Computed values

## HCl adsorbed on fluorinated bixbyite Y2O3(111), with 3.1 bridging F per nm², coverage 0.52 per nm², intact
r2SCAN+rVV10 results
remark: at best metastable, as a reacted form is lower in r2SCAN+rVV10
shortest bond from adsorbate Cl to surface Y: 3.26 Å
maximum adsorption-induced Cl–H bond length change: 0.009 Å